Ba2ZrPbO6 (P4/mmm) by PBE => electron effective mass m* 0.19 m_0
Sc5InN6 (Cmmm), +1% biaxial strain parallel to (100) by r2SCAN => computed smallest valence-to-conduction band gap at the same k-point 0.909 eV
AuCuSn8 (C222) by PBE+D3(BJ) (remark: without LO-TO splitting) => maximum zone-center phonon frequency (no LO-TO splitting) 176 cm⁻¹
ZrMoS4 (P-6m2) by r²SCAN+rVV10 (remark: doubtful) => DOS near EF (about ±0.2 eV) 0.146 states/eV per atom
MnZnS2 (Cm), +0.75% biaxial strain parallel to (001) by PBEsol => average volume per atom 20 Å3/atom
double perovskite Cs2AgSbBr6 (Fm-3m) by r2SCAN => elastic constant C44 8.67 GPa, Hill-averaged Poisson ratio 0.324, longitudinal wave speed cL in a polycrystal 2.924 km s⁻¹, polycrystalline shear wave velocity 1.491 km s⁻¹, θD from elastic constants 151.4 K
Pb2ZrTiO6 (Pmm2), +2% biaxial strain parallel to (010) by PBE => first-shell Pb bond distance (max.) 2.955 Å, strain component in the direction normal to (010) -1.339 %
HgZnSSe (R3m) by Stillinger-Weber (force field) => incompressibility 68 GPa
cubic SrTiO3 by HSEsol => computed band gap 3.2 eV; vs experiment: band gap = 3.27 eV (perovskite)
ZrSi3C2Ge2 (Cmm2), under 5 GPa by r2SCAN => DOS near EF (about ±0.2 eV) 0.180 states/eV per atom
In3Al3AsSb5 (Pmm2) by r2SCAN => formation enthalpy -0.3 eV per atom
SnPtS4 (P2/m) by rev-vdW-DF2 => electron effective mass m* 0.52 m_0
MnAl2O4 spinel (Fd-3m), -0.8% biaxial strain parallel to (001) by PBEsol => largest single-site spin moment (m_max) 3.807 μB, energy difference ΔE with respect to the unstrained lattice 1.052 meV/atom, mean in-plane stress σ∥ (positive = tensile) -2.089 GPa; vs experiment: unstrained MnAl2O4 (spinel, Fd-3m): ordered moment = 3.7 μB (for Mn, neutron diffraction)
ScAlN2 (P3m1) by PBE (remark: without LO-TO splitting) => maximum zone-center phonon frequency (no LO-TO splitting) 654 cm⁻¹
PdSi (Fm-3m), under 1.5 GPa by WC => DOS near EF (about ±0.2 eV) 0.535 states/eV per atom, average Fermi velocity 9.395 10⁵ m/s
Mg4Zn3O7 (R-3m), uniaxial strain ∥ [1-100]: -1.5% by PBEsol => electron effective mass m* 0.34 m_0
InAlBi2 (P3m1) by PBEsol => average volume per atom 35 Å3/atom
KCuTiN2 (P-4m2) by GW (G0W0@LDA) => computed band gap 1.6 eV
Pb2TiSnO6 (Pmm2), -0.75% biaxial strain parallel to (001) by PBEsol => harmonic mean of the directional hole effective masses 0.542 m_0, energy difference ΔE with respect to the unstrained lattice 1.135 meV/atom, mean in-plane stress σ∥ (positive = tensile) -1.686 GPa
BaCaTi2O6 (P4/mmm), +3% biaxial strain parallel to (110) by PBE (remark: doubtful) => harmonic mean of the directional hole effective masses 1.246 m_0
Yb2SO (P4/mmm) by PBEsol => electron effective mass m* 0.31 m_0
CaMg2Sb2 (P-3m1) by PBEsol+D3(BJ)-ATM => computed band gap 0.6 eV
Li2Au3F6 (C2/m) by PBE (remark: doubtful: the average over energy may be far from the value at the Fermi level itself, and can even change the other way) => DOS near EF (about ±0.4 eV) 0.388 states/eV per atom
Mn2Cu2GeSb (Pmm2), -1% biaxial strain parallel to (100) by PBEsol => magnetization M 0.9 μ_B/atom